Be-doped m-HfO2 (P21/c), 3.12 cat% Be, with 1.56% compensating O vacancies, εxx = εyy = 0% referred to the polar phase's (111) plane, this phase's own lowest-energy orientation, one SQS realization, Hf31BeO63 by DFT (PBEsol) (remark: not checked against measurements; the monoclinic phase is strongly distorted) -> ΔE vs. polar Pca21 film 20.9 meV per formula unit
a-InZnO (In:Zn = 1:1), O atom (bonded to 2 In and 1 Zn; 3.00 Å from the defect) at an O vacancy holding one H (charge +1; as H on metal; the missing O was bonded to 1 In and 3 Zn; nearest metals In at 1.8 Å, Zn at 2.1 Å, Zn at 2.3 Å, Zn at 3.1 Å and Zn at 3.3 Å) by HSE06 on r2SCAN geometries (remark: such values missed their lab check; a learned potential made the glass; includes a lasting rearrangement of the glass) -> C_Q (e²qQ/h) of ¹⁷O 5.47 MHz
a-InGaZnO (In:Ga:Zn = 1:4:1), Ga atom (bonded to 5 O at 1.85 to 2.10 Å), quenched sample no. 4, free of defects by r2SCAN with semicore states (remark: such values missed their lab check; a learned potential made the glass) -> nuclear quadrupole coupling constant C_Q of ⁷¹Ga -19.2 MHz
the gas-phase dissociative ionization e⁻ + SiF3(hmds) → SiF3⁺ + hmds + 2 e⁻, hmds: bis(trimethylsilyl)amido by ωB97M-V//ωB97X-D3(BJ) (remark: not checked against measurements) -> thermochemical threshold at 0 K 14.45 eV
Pd segregant at the O-terminated Ir(111)/SiO2(0001) coincidence interface (SiO2 as α-quartz), substituting on the most open Ir site, one solute atom per 0.83 nm², matched at 13:4 surface cells, rotated by 13.9°, SiO2 strained by -0.4% and -0.4% by DFT (r2SCAN) (remark: not checked against measurements; an idealized interface, with no sites tried inside the SiO2; the partner has distorted) -> segregation energy relative to a substitutional site in bulk Ir (negative = favorable segregation) -0.92 eV
tetragonal SrTiO3 (I4/mcm), Ag on the Ti site (AgTi), charge -1, spin 1, about C1 symmetry, nucleus: Ti with 6 O at 1.88 to 2.04 Å, 3.94 Å from the atom with the most spin by hybrid DFT (HSE06) (remark: some of the distortion may be the host's own) -> spin-up minus spin-down electron count in the atom's Voronoi cell 0.018 electrons, PAW-sphere s spin population of the atom 0.003 electrons, net p-electron spin within the atom's projector augmented-wave sphere 0.008 electrons, d-orbital spin population in the atom's PAW sphere 0.016 electrons
aqueous cleavage of the Ge-N bond of Ge(OH)3-NHGeH3 (a cluster model of germanium oxynitride) by water, 3 additional explicit water molecules, pure water, associative pathway, not the lowest one found by PBE0-D3(BJ)/SMD//B3LYP-D4 (remark: this method missed its lab check) -> ΔG‡ at 25 °C (maximum rise in G from the reactants or any prior minimum) 54.0 kJ/mol
γ-InSe, Pd at an interstitial site (Pd_i) by r2SCAN+rVV10 -> Q_Bader(Pd), q = +1 -0.40 e, Q_Bader(Pd), q = 0 -0.46 e
bare RuAl(110), ordered monolayer of the sulfonic acid C12H26O3S (R-SO3H → RSO3* + ½ H2, R = dodecyl), 3.19 molecules per nm², 2 per cell by rev-vdW-DF2 (remark: this kind of calculation missed its lab check; r2SCAN+rVV10's magnetism here may be an artefact) -> film thickness from the topmost atom of the uncoated substrate to the topmost atom of the monolayer, ignoring hydrogen 12.1 Å
Al3Sc (Pm-3m), Re on the Sc site (ReSc), chemical potentials bounded by the elemental phases or spontaneous vacancy formation, competing compounds not considered by DFT (r2SCAN) (remark: not checked against measurements) -> solution energy of Re under Al-rich conditions, relative to bulk Re 0.59 eV, solution energy of Re under Sc-rich conditions, relative to bulk Re 2.56 eV
clean β-Si3N4(0001) surface, Al atom (bonded to 3 N of the surface) of reacted AlEt3 (split into Al (on N) and 3 × C2H5 (on Si)), surface coverage 0.67 nm⁻² by HSE06 ΔSCF on r2SCAN+rVV10 geometries (remark: its lab check passed, but had no case like this; the surface is metastable, as it has a lower form; its calibration, in a metal, may not carry over; other products may be lower) -> Al 2p3/2 core-level binding energy (CLBE, from the surface's pre-adsorption vacuum level, aligned to one measured peak) 80.26 eV
unbroken Si-O bond near the Si4O5N2-on-Si(001) interface, 1.3 Å into the Si from interface 2, total charge 0, reaction: Si-O + H2 → Si-H + H-O by hybrid DFT (HSE06) (remark: one path at one site in one model; not checked against measurements) -> EIS − E(site⁰) − E(H2, gas) 1.04 eV, ETS relative to neutral site + H2(g) 2.23 eV, EFS relative to neutral site + H2(g) 1.09 eV
polar orthorhombic Hf0.75Zr0.25O2 (space group 29) with a cation-site Ti fraction of 6.25%, zero stress, one Hf23Zr7Ti2O64 special quasirandom structure (SQS) by DFT-LDA (remark: not checked against measurements) -> ⟨ε∞⟩ 5.39
rock salt Zn0.67Mg0.33O with Sn on 4.17% of the cation sites and compensating vacancies on 4.17% of the cation sites, stress-free, one quasi-random Zn28Mg16Sn2O48 cell by DFT (PBEsol) (remark: not checked against measurements) -> lattice parameter a 4.263 Å
interstitial Si near the interface of SiO2 on Si(001) (model 3), on the amorphous SiO2 side of interface 1 at 2.3 Å, 2 O + 2 Si neighbours in the +2 state and 3 Si in the -2 state by hybrid DFT (HSE06) (remark: one site in one model; the defect moves or rebonds away from this site; its depth differs with its charge) -> total spin moment in charge state +2 0.00 μ_B, length of the shortest bond formed by the Si atom, with O, charge state +2 1.838 Å, IAO charge on the silicon atom (q = +2) 0.79 e
initially bare Si0.5Ge0.5(100), with buckled dimers (p(2×2)), after adsorbing 4.9 Cl per nm², reaction 1/2 Cl2(g) → Cl(surface), 1.23 nm² cell by HSE06//r2SCAN+rVV10 (remark: r2SCAN+rVV10 missed its lab check on metals; one random arrangement of the alloy) -> average reaction energy from zero to this coverage -2.36 eV, mean differential reaction energy over the coverage step from 3.3 per nm² to this coverage -2.19 eV
WF6 adsorbate on a tetragonal WSi2(112) slab with Si termination and a pre-existing I adlayer of 4.8 atoms nm⁻², in-plane cell area 1.24 nm² by RPBE//rev-vdW-DF2 (remark: the same calculation in rev-vdW-DF2 missed its lab check on clean surfaces) -> chemisorption or physisorption energy (negative if bound) 0.13 eV
NbOI2-type monolayer NbOFCl oriented with F above and Cl below, relaxed from a polar initial structure by DFT (r2SCAN) (remark: the same calculation in r2SCAN+rVV10 missed its lab check; another form is lower than the polar one) -> δM along the M–O chain axis 0.103 Å
a single Nb adatom on Zr(0001) by transition-state theory on RPBE with PBEsol's prefactor (remark: the same calculation in r2SCAN+rVV10 missed its lab check on barriers; the slab's magnetism may be an artefact) -> Γ_hop per path in the easiest direction at 25 °C 1.4e+10 s⁻¹, Γ_hop per path in the easiest direction at 100 °C 3.4e+10 s⁻¹
Ge, complex formed by a substitutional In atom and a substitutional Al atom (InGe–AlGe), net spin moment: 0 μB for charge 0, 1 μB for charge -1 by DD-r2SCAN (remark: the pair isn't bound at some charges; such values missed their lab check) -> emission bandwidth at 0 K for electron capture by a center of charge 0 0.10 eV
Rh2Si (Pnma), Co2Si-type cell with c > a > b, [010] shear loading on (101), otherwise stress-free by RPBE (remark: not checked against measurements) -> engineering shear strain at peak shear stress 14 %
the reaction Sc(N(CH3)2)* + H* → Sc* + HN(CH3)2* on Sc/Si-terminated ScSi(010) (axes c < a < b) by optB88-vdW//rev-vdW-DF2 (remark: this method puts whole depositions too far uphill) -> reaction energy relative to isolated adsorbed species, without coadsorbate interactions 1.31 eV
a-InGaZnO (In:Ga:Zn = 2:3:1), In atom (with a share of the trapped electrons; neighbours O at 2.12, 2.23, 2.36 and 2.37 Å; nearest metal Zn at 2.66 Å; 3.88 Å from the defect) at an O vacancy with one H 6.0 Å away (charge -1; as H on metal; the missing O was bonded to 1 In and 2 Ga; the metals nearest to the vacant site are In at 2.0 Å, Zn at 2.3 Å, Ga at 2.5 Å, Ga at 3.0 Å and In at 3.1 Å) by DFT (r2SCAN) (remark: such values missed their lab check, which had only other elements; a learned potential made the glass; it may ionize in a larger cell; metals trap two of the electrons, and in HSE06 such forms are almost never as stable as charge +1) -> ¹¹⁵In quadrupolar coupling constant C_Q -224 MHz, EFG asymmetry parameter η 0.63
the aqueous cleavage of the V-O bond of VO(OH)2-OVO(OH)2 (a cluster model of V2O5) by HF2⁻, 3 further explicit waters, etchant at 1 mol/L, a path on which the metal first binds the new group by B3LYP-D4/C-PCM (remark: this method missed its lab check; the metal has fewer neighbors than in many solids, so may react far more easily than its film; the metal may hold too few waters; ωB97M-V's barriers on metals are below measured ones; forms with a further bridge, which can be much lower, were left out) -> free energy rise between the two structures that determine the ωB97M-V barrier (25 °C) 30.9 kJ/mol